DFT results

HSE06@PBE gives W3MoSe8 (Pmm2) a computed widest DOS gap near the Fermi level EF of 1.377 eV and a computed energy separation between the highest filled and lowest empty states of 1.377 eV.